Calculated properties

tetragonal V3Cr (#123), on the lattice of Ta3Cr by r2SCAN meta-GGA (remark: doubtful) → magnetic moment 0.4 Bohr magnetons per atom
rhombohedral ScTiP2 (#166), at 20 GPa by HSE06 hybrid DFT (remark: without LO-TO splitting) → top zone-centre optical mode 464 cm^-1